Simulation summary

crystal & space group & case & functional & remark & surface energy per unit area [J m⁻²] \\
\hline
La3Pd4 & R-3 & (02-21) surface & GGA-PBEsol & - & 1.11 \\
Co$_{3}$Sn$_{5}$Si & C2/m, monoclinic & (010) surface & r²SCAN & - & 0.86 \\
Ti4Cu2In5 & P2/m & (100) surface & r²SCAN & - & 1.11 \\
MnP-type NiSi & Pnma, orthorhombic & (012) surface, ISPIN = 1 & r²SCAN & - & 1.82 \\
ZrAs & Fm-3m, cubic & (100) surface & r²SCAN & - & 0.66 \\
YPt2Sn & P63/mmc & (10-10) surface & r2SCAN+rVV10 & - & 1.69 \\
Ag$_{4}$CdSi$_{2}$S$_{7}$ & Cc, monoclinic & (010) surface & r²SCAN & perhaps lowered by a distortion & 0.47 \\
Hg8Cd7PtO16 & C2/m & (010) surface & r²SCAN & - & 0.62 \\
Ca$_{3}$In$_{2}$O$_{6}$ & Pmc2$_{1}$, orthorhombic & (011) surface & r²SCAN & - & 1.50 \\
Cs$_{2}$TiS$_{3}$ & Cmcm, orthorhombic & (201) surface & r2SCAN+rVV10 & - & 0.30 \\
Ca$_{7}$Sn$_{3}$O$_{2}$ & Cmmm, orthorhombic & (010) surface & r²SCAN & - & 0.49 \\
TaSe$_{3}$ & P2$_{1}$/m, monoclinic & (10-2) surface & r2SCAN+rVV10 & - & 0.26 \\
CePd7Au4 & P-1 & (101) surface & r²SCAN & - & 1.18 \\
RhCuBe2 & P4/mmm & (111) surface & r²SCAN & - & 2.16 \\
Mg$_{2}$NiO$_{3}$ & C2/m, monoclinic & (131) surface & r2SCAN+U+rVV10 & - & 1.31 \\
SrPt3Cu2 & P6/mmm & (10-10) surface & r²SCAN & - & 1.56 \\